gas-phase reaction HfCpCl3 + cyclo[OSiH2OSiH2OSiH2OSiH2] → Hf(OSiH2OSiH2OSiH2OSiH2Cl)CpCl2, second reactant: a molecular model of a siloxane ring of four Si; surface modeled: silica
functional: PBE0-D3(BJ)//ωB97X-D3(BJ)
remark: not checked against measurements; part of the path wasn't followed, so the barrier may be higher
enthalpy barrier at 298 K for the singlet channel relative to the free reactants: 52.7 kJ/mol

gas-phase conversion of MoF$_5$ to Mo(SiH$_3$)F$_4$ via silylation by Si$_2$H$_6$ with release of SiH$_3$F
functional: r²SCAN-D4//ωB97X-D3(BJ)
remark: not checked against measurements; part of the path wasn't followed, so the barrier may be higher
transition-state enthalpy at 298 K (relative to the separated reactants, doublet path): 22.4 kJ/mol

the gas-phase ligand exchange CoCp2 + AlCl3 → CoCpCl + AlCpCl2
functional: ωB97M-V//ωB97X-D3(BJ)
remark: not checked against measurements; spin-contaminated
transition-state enthalpy at 298 K (relative to the separated reactants, doublet path, step 2 of 2): -25.4 kJ/mol

gas-phase conversion of Rh(CH$_2$CHCH$_2$)(CO)$_2$ to Rh(SiH$_3$)(CO)$_2$ via silylation by SiH$_4$ with release of CH$_3$CHCH$_2$
functional: PW6B95-D3(BJ)//ωB97X-D3(BJ)
remark: not checked against measurements
singlet TS enthalpy at 298 K with respect to the isolated reactants (step 1 of 2): 29.9 kJ/mol

gas-phase ligand exchange Ru(C2H5)Cp(CO)2 + Al(CH3)3 → Ru(CH3)Cp(CO)2 + Al(C2H5)(CH3)2
functional: PBE0-D3(BJ)//ωB97X-D3(BJ)
remark: not checked against measurements; a lower saddle may exist
singlet TS enthalpy at 298 K with respect to the isolated reactants (step 2 of 2): 123.0 kJ/mol

exchange reaction Rh(CH$_2$CHCH$_2$)(CO)$_2$(g) + BH$_3$(g) → RhH(CO)$_2$(g) + BH$_2$CH$_2$CHCH$_2$(g)
functional: ωB97M-V//ωB97X-D3(BJ)
remark: not checked against measurements
singlet TS enthalpy at 298 K with respect to the isolated reactants (step 2 of 2): -26.2 kJ/mol

the gas-phase ligand exchange Ir(acac)(CO)2 + SiH(CH3)3 → IrH(CO)2 + Si(CH3)3(OC(CH3)(CHC(CH3)(O))), acac: acetylacetonate
functional: PW6B95-D3(BJ)//ωB97X-D3(BJ)
remark: not checked against measurements
singlet TS enthalpy at 298 K with respect to the isolated reactants (step 1 of 2): 72.7 kJ/mol

gas-phase addition pathway from WOCl$_4$ + BCl$_3$ to W(BCl$_2$O)Cl$_5$
functional: CCSD(T)//ωB97X-D3(BJ)
remark: not checked against measurements; its basis overbinds saddles with such heavy atoms, so the barrier is probably too low
singlet TS enthalpy at 298 K with respect to the isolated reactants (step 1 of 2): 46.7 kJ/mol

gas-phase reaction WCl5 + Si(OCH3)(OSiH3)3 → W(OSi(OSiH3)3)Cl4 + CH3Cl, second reactant: a molecular model of a methoxy group; surface modeled: silica
functional: PW6B95-D3(BJ)//ωB97X-D3(BJ)
remark: not checked against measurements; strong spin-orbit coupling is left out
transition-state enthalpy at 298 K (relative to the separated reactants, doublet path, step 2 of 2): 40.0 kJ/mol

the gas-phase addition WOF4 + BH3 → WH(BH2O)F4
functional: PW6B95-D3(BJ)//ωB97X-D3(BJ)
remark: not checked against measurements
singlet TS enthalpy at 298 K with respect to the isolated reactants (step 2 of 2): -6.4 kJ/mol

the gas-phase oxidative addition Mo(CO)5 + SiH4 → MoH(SiH3)(CO)5
functional: PW6B95-D3(BJ)//ωB97X-D3(BJ)
remark: the same calculation in ωB97M-V missed its lab check on activation energies; a far lower saddle may exist
singlet TS enthalpy at 298 K with respect to the isolated reactants (step 2 of 2): 35.8 kJ/mol

the gas-phase ligand exchange Rh(CH2CHCH2)3 + Al(CH3)2Cl → Rh(CH2CHCH2)2Cl + Al(CH2CHCH2)(CH3)2
functional: ωB97M-V//ωB97X-D3(BJ)
remark: not checked against measurements
singlet TS enthalpy at 298 K with respect to the isolated reactants (step 1 of 2): 14.6 kJ/mol

gas-phase ligand exchange Pt(CH3)2(cod) + AlH3 → PtH(CH3)(cod) + AlH2(CH3), cod: 1,5-cyclooctadiene
functional: r²SCAN-D4//ωB97X-D3(BJ)
remark: not checked against measurements; one step's saddle wasn't found in DFT
singlet TS enthalpy at 298 K with respect to the isolated reactants (step 1 of 2): -57.7 kJ/mol

bimolecular oxidative-addition reaction between RhCl(CO)(g) and SiH$_2$Cl$_2$(g) producing RhH(SiHCl$_2$)Cl(CO)(g)
functional: CCSD(T)//ωB97X-D3(BJ)
remark: the same calculation in ωB97M-V missed its lab check on activation energies; a lower saddle may exist; its basis overbinds saddles with such heavy atoms, so the barrier is probably too low
ΔH$_{TS}$ (T = 298 K, triplet, step 2/2, rel. to separated reactants): 43.1 kJ/mol

the gas-phase ligand exchange IrF6 + Al(CH3)3 → Ir(CH3)F5 + Al(CH3)2F
functional: PW6B95-D3(BJ)//ωB97X-D3(BJ)
remark: not checked against measurements; strong spin-orbit coupling is left out
transition-state enthalpy at 298 K (relative to the separated reactants, quartet path, step 2 of 2): -191.0 kJ/mol

gas-phase reaction Hf(N(CH3)2)4 + cyclo[NHSiH2NHSiH2] → Hf(NHSiH2NHSiH2N(CH3)2)(N(CH3)2)3, second reactant: a molecular model of a silazane ring of two Si; surface modeled: silicon nitride
functional: ωB97M-V//ωB97X-D3(BJ)
remark: not checked against measurements; a structure keeps a stray imaginary mode
singlet TS enthalpy at 298 K with respect to the isolated reactants (step 2 of 2): -78.6 kJ/mol